the first reaction intermediate as aqueous H<sub>2</sub>O<sub>2</sub> oxidizes the Ga-P bond of Ga(OH)<sub>2</sub>(H<sub>2</sub>O)-PH<sub>2</sub> (a GaP cluster model) (1 further explicit water, etchant at 1 mol/L, multistep oxidation; at this point: with the bond whole and a new group other than water on the metal) was studied in B3LYP-D4/C-PCM, where its Ga-P distance (bond to the leaving group) equals 2.326 Å.

the second transition state in the aqueous oxidation of the Ga-P bond of Ga(OH)2(H2O)-PH2 (a cluster model of GaP) by H2O2 (3 further explicit waters, etchant at 1 mol/L, multistep oxidation; at this point: H transfer) was studied in B3LYP-D4/C-PCM, where its Ga-P distance (bond to the leaving group) equals 2.366 Å and its magnitude of the imaginary frequency equals 1111 cm-1.